{"compound": "C10H12N2O3S", "space_group": "P-1", "method": "r2SCAN+rVV10", "formation energy relative to the convex hull [meV per atom]": 301, "cohesive energy [eV atom⁻¹]": 4.67, "density [g/cc]": 1.48}